Relaxed structures from a DFT study of F on C's site at the Si core of the basal 90° Shockley partial in SiC (P63mc)

They can include metastable forms and reference structures, such as a clean host or a free molecule. Learned potentials proposed many of the starting structures, and made any amorphous part.

The defect in the dipole's cell (C447FSi448, net moment 1 μB), relaxed in r2SCAN:
896
Lattice="19.5304 -20.1947 -1.4829 17.7455 20.1947 1.5496 0 0 12.3107" pbc="T T T"
C 7.012 -2.981 -0.082
Si 5.335 -2.255 -0.098
C 19.118 -17.964 -0.016
Si 20.915 -17.341 -0.022
C 15.715 -15.389 0.006
C 20.993 -15.448 -0.001
Si 17.484 -14.78 0.006
Si 22.784 -14.826 0.001
C 17.51 -12.894 0.021
C 22.819 -12.922 0.024
Si 15.742 -12.269 0.023
Si 21.046 -12.284 0.024
Si 26.391 -12.316 0.046
C 10.429 -10.417 0.027
C 15.738 -10.392 0.037
C 21.052 -10.391 0.039
C 26.398 -10.4 0.05
Si 13.963 -9.776 0.037
Si 19.273 -9.757 0.041
Si 24.616 -9.753 0.046
C 8.647 -7.954 0.006
Si 10.419 -7.358 0.039
C 31.8 -5.304 0.046
Si 6.934 -4.854 -0.031
Si 28.15 -4.609 0.028
C 33.714 -2.795 0.023
C 28.109 -2.658 -0.011
Si 31.935 -2.133 0.026
C 13.94 -7.899 0.052
C 19.247 -7.862 0.056
C 24.607 -7.84 0.056
C 29.969 -7.826 0.054
Si 15.694 -7.257 0.059
Si 21.018 -7.231 0.059
Si 26.389 -7.19 0.058
C 10.411 -5.509 0.062
C 15.641 -5.374 0.08
C 20.961 -5.341 0.073
C 26.363 -5.278 0.063
Si 12.137 -4.819 0.082
Si 17.389 -4.726 0.081
Si 22.729 -4.696 0.074
C 12.082 -2.934 0.128
C 17.273 -2.834 0.099
C 22.608 -2.804 0.089
Si 15.479 -2.218 0.114
Si 20.783 -2.187 0.092
Si 26.174 -2.086 0.073
C 15.252 -0.333 0.14
C 20.558 -0.304 0.104
Si 18.76 0.323 0.106
Si 24.009 0.357 0.127
Si 10.319 -2.408 0.155
C 25.768 -0.241 0.161
Si 13.426 0.279 0.191
C 9.897 -0.575 0.452
C 8.31 -0.56 1.103
Si 7.89 -2.393 1.443
C 2.936 -0.318 1.424
Si 4.764 0.292 1.373
C 4.944 2.183 1.436
Si 6.783 2.767 1.441
Si 18.272 -17.321 1.531
C 23.663 -15.471 1.537
C 18.343 -15.431 1.542
Si 14.847 -14.759 1.55
Si 20.123 -14.806 1.543
Si 7.766 -7.353 1.539
C 7.779 -5.496 1.522
C 4.438 -2.877 1.453
Si 2.716 -2.214 1.46
Si 34.67 -2.179 1.549
C 34.9 -0.282 1.525
Si 36.703 0.339 1.522
C 31.653 2.362 1.543
Si 33.417 2.939 1.544
Si 28.182 3 1.548
C 6.825 4.675 1.496
Si 10.429 10.437 1.545
C 15.798 12.313 1.536
C 21.099 12.282 1.536
Si 17.584 12.933 1.533
Si 22.871 12.885 1.537
Si 12.235 12.981 1.538
C 17.643 14.827 1.515
C 22.908 14.762 1.514
Si 14.088 15.495 1.52
Si 19.435 15.452 1.508
C 19.555 17.35 1.479
Si 17.812 17.997 1.486
C 14.864 -12.882 1.561
C 20.158 -12.909 1.561
C 25.491 -12.947 1.578
Si 13.094 -12.267 1.561
Si 18.39 -12.275 1.564
Si 23.715 -12.296 1.569
C 13.089 -10.403 1.572
C 18.39 -10.389 1.578
C 23.724 -10.393 1.582
Si 11.313 -9.807 1.569
Si 16.614 -9.761 1.58
Si 21.941 -9.756 1.582
Si 27.29 -9.752 1.592
C 11.301 -7.945 1.578
C 16.586 -7.873 1.595
C 21.922 -7.854 1.595
C 27.29 -7.826 1.595
Si 13.052 -7.297 1.593
Si 18.349 -7.241 1.599
Si 23.7 -7.215 1.598
Si 29.073 -7.177 1.592
C 13.017 -5.424 1.617
C 18.29 -5.354 1.616
C 23.654 -5.318 1.61
C 29.074 -5.241 1.585
Si 9.541 -4.919 1.602
Si 14.749 -4.751 1.623
Si 20.049 -4.714 1.616
Si 25.432 -4.659 1.61
Si 30.9 -4.642 1.579
C 19.927 -2.822 1.631
C 25.334 -2.762 1.626
C 30.94 -2.705 1.565
Si 18.121 -2.201 1.638
Si 23.472 -2.16 1.63
Si 29.036 -2.179 1.564
Si 21.404 0.335 1.644
Si 31.671 0.541 1.555
C 10.511 2.085 1.647
C 15.936 2.203 1.64
C 21.246 2.228 1.621
C 26.466 2.345 1.598
Si 12.305 2.769 1.643
Si 17.7 2.837 1.625
Si 22.987 2.87 1.616
C 12.238 4.673 1.601
C 17.615 4.727 1.6
C 22.922 4.757 1.594
C 28.19 4.856 1.558
Si 8.63 5.287 1.561
Si 14.022 5.332 1.597
Si 19.38 5.364 1.594
Si 24.667 5.424 1.588
Si 29.953 5.452 1.559
C 8.638 7.218 1.555
C 13.993 7.241 1.576
C 19.339 7.258 1.576
C 24.644 7.296 1.575
C 29.958 7.321 1.57
Si 12.205 7.865 1.569
Si 17.559 7.88 1.573
Si 22.87 7.89 1.573
Si 28.181 7.919 1.57
C 12.206 9.78 1.552
C 17.55 9.772 1.556
C 22.857 9.764 1.56
Si 15.776 10.41 1.553
Si 21.089 10.395 1.555
Si 26.397 10.377 1.566
C 9.557 -3.088 1.666
C 14.649 -2.859 1.652
Si 12.866 -2.26 1.676
C 17.914 -0.316 1.651
C 23.188 -0.287 1.657
Si 16.103 0.309 1.67
F 30.036 0.254 1.688
Si 26.748 0.466 1.656
C 12.576 -0.377 1.758
Si 10.706 0.185 1.89
Si 7.495 0.206 2.751
C 5.622 -0.361 2.883
Si 6.934 -4.854 3.047
C 7.011 -2.981 2.995
Si 5.334 -2.255 2.979
Si 2.083 0.323 2.973
C 7.689 2.104 2.97
C 2.251 2.214 2.995
Si 4.064 2.827 2.984
Si 5.936 5.332 3.037
Si 22.07 15.421 3.045
C 16.894 17.367 3.03
C 19.121 -17.965 3.067
Si 20.916 -17.342 3.058
C 15.703 -15.414 3.084
C 20.993 -15.449 3.078
Si 17.476 -14.793 3.085
Si 22.784 -14.826 3.08
C 17.506 -12.901 3.099
C 22.819 -12.922 3.103
Si 15.742 -12.269 3.103
Si 21.046 -12.284 3.103
Si 26.391 -12.316 3.124
C 10.429 -10.416 3.104
C 15.738 -10.392 3.116
C 21.052 -10.391 3.118
C 26.398 -10.4 3.128
Si 13.963 -9.776 3.115
Si 19.273 -9.757 3.12
Si 24.616 -9.753 3.124
C 8.647 -7.953 3.084
C 13.939 -7.899 3.13
C 19.247 -7.862 3.135
C 24.608 -7.84 3.135
C 29.97 -7.827 3.131
Si 10.419 -7.358 3.116
Si 15.694 -7.257 3.137
Si 21.018 -7.231 3.137
Si 26.389 -7.19 3.136
C 10.411 -5.509 3.139
C 26.364 -5.278 3.145
C 31.805 -5.306 3.112
Si 28.155 -4.615 3.143
C 33.73 -2.803 3.089
Si 31.962 -2.133 3.085
C 32.315 -0.24 3.063
Si 34.104 0.363 3.082
C 23.876 2.249 3.149
C 34.237 2.256 3.081
C 29.044 2.412 3.092
Si 9.547 2.692 3.139
Si 25.589 2.94 3.132
Si 30.795 2.972 3.099
C 9.531 4.626 3.118
C 14.936 4.711 3.142
C 20.276 4.736 3.136
C 25.555 4.813 3.118
C 30.828 4.835 3.099
Si 11.323 5.297 3.13
Si 16.71 5.354 3.135
Si 22.033 5.377 3.13
Si 27.305 5.461 3.098
C 11.312 7.221 3.109
C 16.671 7.253 3.115
C 21.996 7.265 3.114
C 27.297 7.323 3.106
Si 9.532 7.864 3.094
Si 14.885 7.874 3.112
Si 20.221 7.882 3.112
Si 25.521 7.908 3.11
C 9.536 9.787 3.083
C 14.881 9.775 3.094
C 20.207 9.767 3.096
C 25.512 9.77 3.105
Si 13.104 10.419 3.089
Si 18.438 10.404 3.092
Si 23.738 10.383 3.097
C 13.124 12.333 3.075
C 18.457 12.3 3.074
C 23.739 12.257 3.08
Si 14.917 12.949 3.072
Si 20.234 12.917 3.071
C 14.972 14.848 3.056
C 20.289 14.807 3.05
Si 16.777 15.467 3.051
C 15.641 -5.374 3.158
C 20.962 -5.341 3.152
Si 12.137 -4.819 3.16
Si 17.388 -4.726 3.158
Si 22.73 -4.696 3.154
C 12.082 -2.934 3.206
C 17.272 -2.835 3.177
C 22.612 -2.804 3.171
C 28.118 -2.67 3.152
Si 10.319 -2.408 3.233
Si 15.478 -2.218 3.192
Si 20.787 -2.188 3.171
Si 26.194 -2.09 3.172
C 15.251 -0.333 3.218
C 20.569 -0.305 3.184
C 25.856 -0.237 3.202
Si 18.766 0.322 3.186
Si 24.06 0.354 3.177
Si 28.734 0.588 3.176
C 13.245 2.171 3.194
C 18.604 2.215 3.166
Si 15.019 2.819 3.174
Si 20.357 2.849 3.157
Si 13.426 0.279 3.269
C 9.896 -0.575 3.53
C 8.309 -0.56 4.181
C 4.438 -2.877 4.531
Si 7.89 -2.393 4.521
Si 2.715 -2.214 4.538
C 2.936 -0.318 4.503
C 29.743 -0.213 4.507
Si 4.764 0.292 4.451
C 4.944 2.183 4.515
Si 6.783 2.767 4.519
C 18.017 19.894 4.544
Si 18.26 -17.327 4.608
C 23.663 -15.472 4.615
C 18.338 -15.437 4.62
Si 14.84 -14.77 4.625
Si 20.119 -14.809 4.62
C 14.861 -12.889 4.638
C 20.156 -12.911 4.638
Si 13.094 -12.268 4.64
Si 18.388 -12.279 4.641
Si 23.715 -12.296 4.647
Si 11.313 -9.807 4.647
Si 7.766 -7.352 4.617
C 7.778 -5.496 4.6
C 31.01 -2.76 4.635
Si 34.674 -2.183 4.628
Si 29.218 -2.066 4.62
C 34.913 -0.288 4.619
Si 36.708 0.337 4.609
Si 31.481 0.399 4.593
C 31.616 2.287 4.621
Si 33.386 2.896 4.624
Si 28.171 3.041 4.631
C 6.825 4.675 4.574
C 28.186 4.881 4.636
Si 8.63 5.287 4.639
Si 29.955 5.462 4.638
C 8.638 7.218 4.633
C 24.646 7.293 4.649
C 29.958 7.327 4.649
Si 12.205 7.865 4.646
Si 22.871 7.889 4.649
Si 28.18 7.921 4.647
C 12.207 9.779 4.629
C 17.55 9.772 4.634
C 22.857 9.763 4.638
Si 10.429 10.437 4.622
Si 15.776 10.409 4.63
Si 21.089 10.395 4.632
Si 26.397 10.379 4.643
C 15.798 12.313 4.613
C 21.099 12.282 4.614
Si 17.584 12.932 4.61
Si 22.871 12.885 4.614
Si 12.237 12.979 4.609
C 17.643 14.826 4.591
C 22.908 14.762 4.592
Si 14.095 15.491 4.592
Si 19.435 15.452 4.585
C 19.556 17.349 4.556
Si 17.814 17.997 4.563
C 25.491 -12.947 4.656
C 13.089 -10.403 4.651
C 18.389 -10.392 4.656
C 23.725 -10.392 4.661
Si 16.614 -9.761 4.658
Si 21.942 -9.755 4.66
Si 27.291 -9.75 4.67
C 11.3 -7.945 4.656
C 16.586 -7.873 4.674
C 21.924 -7.852 4.674
C 27.294 -7.824 4.674
Si 13.052 -7.297 4.671
Si 18.349 -7.241 4.677
Si 23.702 -7.213 4.676
Si 29.08 -7.18 4.673
C 13.016 -5.424 4.695
C 18.29 -5.355 4.693
C 23.658 -5.315 4.688
C 29.095 -5.252 4.668
Si 9.541 -4.919 4.68
Si 14.749 -4.751 4.701
Si 20.048 -4.714 4.694
Si 25.436 -4.651 4.691
Si 30.925 -4.663 4.655
C 9.557 -3.088 4.743
C 14.648 -2.859 4.729
C 19.927 -2.823 4.708
C 25.339 -2.752 4.713
Si 18.12 -2.201 4.715
Si 23.483 -2.159 4.71
C 17.913 -0.316 4.726
C 23.237 -0.28 4.728
Si 16.103 0.309 4.746
Si 21.427 0.337 4.717
C 10.511 2.085 4.725
C 15.937 2.203 4.717
C 21.254 2.228 4.696
C 26.442 2.391 4.682
Si 12.305 2.77 4.721
Si 17.7 2.837 4.702
Si 22.996 2.868 4.686
C 12.238 4.673 4.678
C 17.614 4.727 4.677
C 22.926 4.755 4.668
Si 14.022 5.332 4.675
Si 19.38 5.364 4.671
Si 24.671 5.419 4.657
C 13.993 7.241 4.653
C 19.339 7.258 4.653
Si 17.559 7.88 4.651
Si 12.865 -2.26 4.754
C 12.575 -0.377 4.835
Si 26.671 0.533 4.78
Si 10.705 0.185 4.968
Si 7.495 0.206 5.828
C 5.622 -0.361 5.961
Si 28.873 0.541 5.971
C 7.689 2.104 6.048
C 19.114 -17.968 6.143
Si 20.911 -17.344 6.135
Si 6.934 -4.854 6.125
C 7.011 -2.981 6.073
Si 5.334 -2.255 6.057
C 32.278 -0.261 6.135
Si 2.083 0.322 6.054
C 2.251 2.213 6.074
C 29.019 2.397 6.147
Si 4.064 2.826 6.063
Si 5.936 5.332 6.115
Si 14.918 12.947 6.149
Si 20.234 12.917 6.149
C 14.973 14.845 6.133
C 20.288 14.807 6.128
Si 22.07 15.421 6.123
Si 16.778 15.466 6.128
C 16.898 17.364 6.107
C 20.991 -15.45 6.155
C 15.696 -15.421 6.161
Si 17.469 -14.798 6.161
Si 22.783 -14.827 6.158
C 17.503 -12.905 6.177
C 22.818 -12.922 6.181
Si 15.739 -12.273 6.18
Si 21.045 -12.285 6.18
Si 26.391 -12.316 6.201
C 10.429 -10.416 6.183
C 15.737 -10.394 6.193
C 21.052 -10.391 6.196
C 26.399 -10.399 6.206
Si 13.963 -9.777 6.193
Si 19.273 -9.758 6.198
Si 24.619 -9.749 6.202
C 8.647 -7.954 6.161
C 13.939 -7.899 6.208
C 19.247 -7.863 6.212
C 24.614 -7.833 6.212
C 29.973 -7.83 6.212
Si 10.419 -7.358 6.194
Si 15.694 -7.257 6.215
Si 21.019 -7.23 6.215
Si 26.397 -7.18 6.214
C 10.41 -5.509 6.217
C 15.64 -5.374 6.235
C 20.962 -5.34 6.229
C 26.381 -5.259 6.221
C 31.813 -5.316 6.196
Si 12.137 -4.819 6.238
Si 17.388 -4.726 6.236
Si 22.731 -4.694 6.229
Si 28.179 -4.58 6.199
C 22.611 -2.802 6.244
C 33.742 -2.811 6.171
C 28.177 -2.604 6.177
Si 20.786 -2.188 6.245
Si 26.226 -2.073 6.245
Si 31.977 -2.148 6.17
Si 34.063 0.354 6.153
C 18.604 2.215 6.241
C 34.223 2.244 6.16
C 23.871 2.257 6.232
Si 9.547 2.692 6.216
Si 20.358 2.85 6.231
Si 30.778 2.949 6.16
Si 25.576 2.96 6.22
C 9.531 4.626 6.196
C 14.936 4.711 6.219
C 20.277 4.737 6.211
C 25.551 4.826 6.201
C 30.82 4.822 6.172
Si 11.323 5.297 6.208
Si 16.71 5.354 6.212
Si 22.033 5.378 6.204
Si 27.302 5.468 6.181
C 11.312 7.221 6.187
C 16.672 7.253 6.193
C 21.997 7.265 6.19
C 27.296 7.328 6.186
Si 9.533 7.865 6.172
Si 14.886 7.874 6.189
Si 20.221 7.882 6.189
Si 25.52 7.91 6.187
C 9.537 9.787 6.161
C 14.882 9.775 6.171
C 20.207 9.767 6.174
C 25.511 9.771 6.182
Si 13.104 10.419 6.166
Si 18.438 10.404 6.17
Si 23.737 10.383 6.174
C 13.124 12.333 6.151
C 18.456 12.3 6.152
C 23.738 12.257 6.158
C 12.082 -2.934 6.283
C 17.271 -2.835 6.254
Si 10.319 -2.408 6.311
Si 15.477 -2.218 6.269
C 15.251 -0.333 6.295
C 20.572 -0.305 6.251
C 25.878 -0.214 6.334
Si 13.426 0.279 6.346
Si 18.767 0.323 6.257
Si 24.063 0.366 6.277
C 13.245 2.171 6.271
Si 15.019 2.819 6.252
C 9.896 -0.575 6.607
C 8.31 -0.56 7.258
Si 4.764 0.292 7.529
C 4.438 -2.877 7.609
Si 7.89 -2.393 7.599
Si 2.715 -2.214 7.616
C 2.937 -0.319 7.583
C 29.635 -0.196 7.557
Si 31.421 0.387 7.649
C 4.945 2.183 7.593
Si 6.784 2.767 7.597
C 19.556 17.349 7.635
Si 17.814 17.996 7.642
C 18.019 19.892 7.628
Si 18.253 -17.329 7.682
C 23.663 -15.472 7.692
C 18.334 -15.439 7.697
Si 14.836 -14.774 7.701
Si 20.117 -14.81 7.697
C 14.859 -12.892 7.715
C 20.154 -12.912 7.715
C 25.491 -12.947 7.733
Si 13.093 -12.271 7.717
Si 18.386 -12.28 7.718
Si 23.715 -12.295 7.724
C 13.088 -10.405 7.728
C 18.389 -10.392 7.733
C 23.725 -10.39 7.737
Si 11.312 -9.807 7.725
Si 16.614 -9.762 7.735
Si 21.943 -9.754 7.737
Si 27.291 -9.749 7.747
C 11.301 -7.946 7.734
Si 7.766 -7.353 7.694
Si 13.052 -7.297 7.748
Si 29.078 -7.173 7.747
C 7.779 -5.497 7.678
C 29.091 -5.237 7.739
Si 30.922 -4.659 7.733
C 31.001 -2.758 7.714
Si 34.672 -2.183 7.708
Si 29.207 -2.051 7.69
C 34.891 -0.289 7.694
Si 36.694 0.335 7.686
C 31.595 2.277 7.691
Si 33.368 2.887 7.697
Si 28.168 3.014 7.701
C 6.825 4.675 7.652
C 22.921 4.759 7.746
C 28.183 4.865 7.71
Si 8.631 5.287 7.716
Si 19.381 5.364 7.748
Si 24.663 5.431 7.735
Si 29.951 5.452 7.713
C 8.638 7.218 7.71
C 13.993 7.241 7.731
C 19.34 7.258 7.731
C 24.643 7.301 7.727
C 29.956 7.321 7.725
Si 12.206 7.865 7.724
Si 17.56 7.88 7.729
Si 22.869 7.892 7.727
Si 28.18 7.921 7.726
C 12.208 9.779 7.707
C 17.55 9.772 7.712
C 22.856 9.765 7.715
Si 10.43 10.436 7.701
Si 15.776 10.409 7.708
Si 21.088 10.395 7.71
Si 26.397 10.378 7.721
C 15.798 12.313 7.691
C 21.098 12.283 7.692
Si 17.583 12.932 7.688
Si 22.871 12.885 7.692
Si 12.241 12.974 7.691
C 17.643 14.826 7.67
C 22.907 14.762 7.67
Si 14.1 15.486 7.672
Si 19.435 15.451 7.663
C 16.586 -7.874 7.751
C 21.925 -7.851 7.75
C 27.295 -7.821 7.751
Si 18.349 -7.241 7.753
Si 23.704 -7.21 7.753
C 13.016 -5.424 7.773
C 18.29 -5.354 7.77
C 23.66 -5.312 7.764
Si 9.541 -4.919 7.757
Si 14.749 -4.751 7.779
Si 20.048 -4.713 7.77
Si 25.44 -4.646 7.764
C 9.557 -3.088 7.821
C 14.648 -2.859 7.807
C 19.926 -2.821 7.783
C 25.345 -2.748 7.778
Si 12.865 -2.26 7.831
Si 18.12 -2.201 7.791
Si 23.478 -2.157 7.781
C 17.914 -0.316 7.8
C 23.205 -0.281 7.799
Si 16.103 0.31 7.822
Si 21.41 0.337 7.789
C 10.511 2.085 7.802
C 15.937 2.203 7.794
C 21.245 2.229 7.772
C 26.431 2.387 7.767
Si 12.305 2.77 7.798
Si 17.701 2.837 7.778
Si 22.984 2.874 7.765
C 12.239 4.673 7.756
C 17.615 4.727 7.754
Si 14.022 5.332 7.753
C 12.575 -0.377 7.913
Si 10.706 0.185 8.045
Si 26.621 0.536 7.951
Si 7.495 0.206 8.906
C 5.624 -0.361 9.038
Si 5.335 -2.255 9.135
Si 2.08 0.321 9.131
Si 28.803 0.537 9.061
C 7.689 2.104 9.126
Si 4.064 2.826 9.14
C 19.113 -17.967 9.217
Si 20.912 -17.343 9.21
C 20.991 -15.45 9.231
C 15.695 -15.42 9.238
Si 17.469 -14.796 9.239
Si 22.783 -14.826 9.234
C 8.647 -7.954 9.239
Si 6.934 -4.855 9.202
C 7.012 -2.981 9.151
Si 31.96 -2.147 9.248
C 32.226 -0.258 9.214
Si 34.031 0.354 9.222
C 2.249 2.213 9.15
C 34.212 2.243 9.234
C 29.009 2.389 9.226
Si 30.766 2.943 9.231
C 30.815 4.816 9.249
Si 5.935 5.332 9.192
Si 9.532 7.864 9.25
C 9.537 9.786 9.239
C 14.882 9.774 9.25
Si 13.105 10.418 9.245
Si 18.438 10.404 9.248
C 13.126 12.33 9.232
C 18.456 12.301 9.23
C 23.738 12.257 9.235
Si 14.919 12.946 9.229
Si 20.233 12.917 9.227
C 14.974 14.844 9.214
C 20.288 14.807 9.207
Si 22.07 15.42 9.201
Si 16.778 15.466 9.207
C 16.897 17.365 9.187
C 17.503 -12.904 9.255
C 22.818 -12.922 9.257
Si 15.739 -12.272 9.256
Si 21.046 -12.285 9.257
Si 26.391 -12.316 9.279
C 10.429 -10.418 9.261
C 15.737 -10.394 9.27
C 21.052 -10.391 9.272
C 26.399 -10.399 9.283
Si 13.963 -9.778 9.27
Si 19.273 -9.757 9.274
Si 24.619 -9.749 9.279
C 13.939 -7.899 9.285
C 19.247 -7.862 9.289
C 24.612 -7.833 9.289
C 29.972 -7.829 9.286
Si 10.419 -7.358 9.272
Si 15.694 -7.257 9.292
Si 21.019 -7.23 9.291
Si 26.396 -7.18 9.291
C 10.411 -5.509 9.295
C 15.641 -5.374 9.313
C 20.962 -5.34 9.305
C 26.377 -5.26 9.297
C 31.809 -5.314 9.275
Si 12.137 -4.819 9.315
Si 17.388 -4.726 9.313
Si 22.73 -4.694 9.306
Si 28.172 -4.577 9.274
C 17.272 -2.834 9.331
C 22.608 -2.801 9.317
C 33.731 -2.807 9.25
C 28.161 -2.6 9.252
Si 15.478 -2.218 9.347
Si 20.783 -2.186 9.321
Si 26.2 -2.078 9.323
C 20.563 -0.303 9.329
Si 18.762 0.323 9.335
C 13.245 2.171 9.349
C 18.602 2.216 9.32
C 23.854 2.259 9.308
Si 9.548 2.692 9.294
Si 15.019 2.819 9.329
Si 20.355 2.85 9.311
Si 25.553 2.979 9.294
C 9.531 4.626 9.273
C 14.936 4.711 9.297
C 20.276 4.737 9.29
C 25.542 4.838 9.274
Si 11.323 5.297 9.286
Si 16.711 5.354 9.29
Si 22.032 5.379 9.285
Si 27.3 5.464 9.255
C 11.313 7.221 9.265
C 16.672 7.253 9.27
C 21.997 7.266 9.269
C 27.296 7.325 9.262
Si 14.886 7.874 9.267
Si 20.221 7.882 9.267
Si 25.52 7.908 9.266
C 20.207 9.767 9.252
C 25.511 9.77 9.261
Si 23.737 10.383 9.252
C 12.082 -2.934 9.361
Si 10.319 -2.408 9.388
C 15.252 -0.333 9.372
C 25.77 -0.232 9.407
Si 13.426 0.279 9.424
Si 24.001 0.365 9.354
C 9.897 -0.575 9.685
C 8.31 -0.56 10.336
Si 4.765 0.292 10.606
C 4.438 -2.877 10.686
Si 7.89 -2.393 10.676
Si 2.715 -2.214 10.693
C 2.937 -0.319 10.658
C 29.607 -0.208 10.67
Si 31.386 0.398 10.742
C 4.945 2.183 10.669
Si 6.784 2.767 10.674
C 6.825 4.675 10.729
C 17.642 14.827 10.75
C 22.908 14.762 10.748
Si 19.434 15.452 10.742
C 19.554 17.349 10.714
Si 17.811 17.996 10.721
C 18.012 19.892 10.704
Si 18.264 -17.324 10.758
C 23.663 -15.471 10.769
C 18.339 -15.434 10.774
Si 14.839 -14.768 10.778
Si 20.121 -14.808 10.773
C 14.86 -12.889 10.793
C 20.156 -12.91 10.792
C 25.491 -12.947 10.81
Si 13.092 -12.27 10.794
Si 18.389 -12.276 10.794
Si 23.715 -12.296 10.801
C 13.088 -10.405 10.806
C 18.39 -10.39 10.809
C 23.724 -10.392 10.814
Si 11.312 -9.807 10.802
Si 16.614 -9.761 10.812
Si 21.941 -9.755 10.814
Si 27.29 -9.75 10.824
C 11.301 -7.946 10.811
C 16.586 -7.873 10.828
C 21.923 -7.853 10.828
C 27.292 -7.824 10.828
Si 7.766 -7.353 10.772
Si 13.052 -7.297 10.826
Si 18.349 -7.241 10.831
Si 23.7 -7.214 10.83
Si 29.077 -7.177 10.822
C 7.779 -5.497 10.756
C 18.29 -5.354 10.848
C 23.654 -5.317 10.841
C 29.088 -5.247 10.811
Si 9.541 -4.919 10.835
Si 20.048 -4.713 10.848
Si 25.431 -4.655 10.839
Si 30.917 -4.659 10.811
C 25.322 -2.761 10.85
C 30.988 -2.754 10.796
Si 34.66 -2.182 10.786
Si 29.187 -2.064 10.776
C 34.877 -0.287 10.763
Si 36.69 0.337 10.759
C 31.593 2.279 10.766
C 26.4 2.415 10.83
Si 33.368 2.889 10.772
Si 28.154 3.015 10.77
C 12.239 4.673 10.834
C 17.615 4.727 10.833
C 22.922 4.758 10.827
C 28.179 4.865 10.788
Si 8.63 5.287 10.794
Si 14.022 5.332 10.83
Si 19.38 5.364 10.827
Si 24.666 5.425 10.821
Si 29.948 5.45 10.79
C 8.638 7.218 10.788
C 13.993 7.241 10.809
C 19.34 7.258 10.809
C 24.645 7.297 10.809
C 29.956 7.319 10.803
Si 12.206 7.865 10.802
Si 17.559 7.88 10.806
Si 22.87 7.891 10.807
Si 28.18 7.918 10.804
C 12.207 9.779 10.786
C 17.55 9.772 10.79
C 22.856 9.764 10.793
Si 10.43 10.437 10.777
Si 15.776 10.41 10.786
Si 21.089 10.395 10.788
Si 26.397 10.377 10.799
C 15.798 12.313 10.771
C 21.099 12.282 10.769
Si 17.583 12.933 10.767
Si 22.871 12.885 10.77
Si 12.239 12.976 10.769
Si 14.095 15.488 10.75
C 13.017 -5.424 10.85
Si 14.749 -4.751 10.856
C 9.557 -3.088 10.899
C 14.649 -2.858 10.885
C 19.927 -2.821 10.862
Si 12.866 -2.26 10.909
Si 18.12 -2.2 10.87
Si 23.464 -2.157 10.859
C 17.913 -0.315 10.88
C 23.179 -0.282 10.887
Si 16.103 0.31 10.901
Si 21.396 0.336 10.874
Si 26.507 0.549 10.947
C 10.512 2.085 10.88
C 15.936 2.203 10.872
C 21.243 2.229 10.854
Si 12.305 2.77 10.876
Si 17.7 2.837 10.857
Si 22.984 2.873 10.85
C 12.576 -0.377 10.991
Si 10.706 0.185 11.123
Si 7.495 0.206 11.983
Si 28.56 0.577 12.005
C 5.623 -0.361 12.116
Si 2.082 0.322 12.205
C 7.689 2.104 12.203
C 2.25 2.214 12.227
Si 4.064 2.826 12.217
C 32.214 -0.233 12.307
Si 34.057 0.365 12.297
C 34.223 2.255 12.31
C 29.016 2.374 12.295
Si 30.771 2.945 12.298
C 30.816 4.816 12.327
Si 5.935 5.332 12.269
Si 27.304 5.457 12.338
C 11.312 7.221 12.342
C 16.672 7.253 12.348
C 21.996 7.265 12.348
C 27.297 7.32 12.342
Si 9.532 7.865 12.327
Si 14.885 7.874 12.345
Si 20.221 7.882 12.345
Si 25.521 7.907 12.345
C 9.537 9.787 12.316
C 14.881 9.775 12.328
C 20.207 9.767 12.329
C 25.512 9.769 12.339
Si 13.104 10.42 12.323
Si 18.438 10.404 12.325
Si 23.738 10.382 12.33
C 13.123 12.335 12.312
C 18.457 12.3 12.308
C 23.739 12.256 12.313
Si 14.917 12.949 12.308
Si 20.234 12.917 12.305
C 14.97 14.848 12.294
C 20.289 14.807 12.284
Si 22.07 15.42 12.278
Si 16.775 15.468 12.286
C 16.889 17.368 12.267
C 13.245 2.171 12.427
C 18.601 2.215 12.399
C 23.861 2.254 12.392
Si 9.548 2.692 12.372
Si 15.019 2.819 12.407
Si 20.354 2.85 12.391
Si 25.57 2.958 12.387
C 9.531 4.626 12.351
C 14.936 4.711 12.375
C 20.275 4.737 12.369
C 25.549 4.824 12.365
Si 11.323 5.297 12.363
Si 16.711 5.354 12.368
Si 22.032 5.378 12.364
C 18.015 19.894 13.775
